reaction Ni(iPr-amd)2* → Ni(CH3CH(CH3)NC(CH2)NCH(CH3)CH3)(iPr-amd)* + H* on Ni/Si-terminated NiSi(111) precovered with 2.6 H per nm², 1.54 nm² cell, iPr-amd: N,N'-diisopropylacetamidinate | rev-vdW-DF2 (remark: this method missed its lab check on clean surfaces' barriers; the layer rearranges into a higher form than its reference, and a lower one may exist; the barrier may be far too high, as the path may not begin at the reactant's lowest pose) | activation energy from the adsorbed reactant 1.66 eV
the aqueous cleavage of the Si-Si bond of Si(SiH3)F2-SiH3 (a cluster model of silicon) by F⁻, 6 further explicit waters, etchant at 1 mol/L, associative path | r²SCAN-D4/SMD//B3LYP-D4 (remark: this method missed its lab check) | G_rel of intermediate 3 (bond cleaved, new substituent on the central atom, 25 °C, zero at isolated reactants) 18.1 kJ/mol | ΔG_TS4 relative to the sum of the isolated reactants (transfer of 2 H, T = 25 °C) 10.1 kJ/mol | ΔG of the product complex vs. separated reactants (25 °C) -127.0 kJ/mol
OH-terminated amorphous Al2O3 (7.2 OH nm⁻²), band of the bend of OH bonded to Al (mixed with the antisymmetric Al-O stretch of OH bonded to three Al; the lower in wavenumber of 2 such; one mode per cell) at the reacting site before the step O-H* + HfCl4 → O-HfCl3* + HCl, in-plane cell area of 1.1 nm² | rev-vdW-DF2 (remark: not checked against measurements; one small patch, and a learned potential made the glass; other bonds also changed, which the equation doesn't show; less sure, as it couples to atoms that were held) | IR intensity per cell from the dynamic dipole normal to the surface 37 km/mol
gas-phase insertion reaction of SiF2 with ScBr3 giving Sc(SiBrF2)Br2 | collision-limit rate theory on PW6B95-D3(BJ)//ωB97X-D3(BJ) (remark: the same calculation in ωB97M-V missed its lab check on rates; no saddle was found, and the real rate may be far lower; a species has a lower isomer; one step's saddle wasn't found in DFT; may be far slower at low pressure; the bond is only partly broken in the product) | common logarithm of an upper bound on the second-order rate coefficient in cm³ molecule⁻¹ s⁻¹ at 100 °C in the infinite-pressure limit -9.5 | common logarithm of an upper bound on the second-order rate coefficient in cm³ molecule⁻¹ s⁻¹ at 200 °C in the infinite-pressure limit -9.5 | common logarithm of an upper bound on the second-order rate coefficient in cm³ molecule⁻¹ s⁻¹ at 300 °C in the infinite-pressure limit -9.4 | common logarithm of an upper bound on the second-order rate coefficient in cm³ molecule⁻¹ s⁻¹ at 400 °C in the infinite-pressure limit -9.4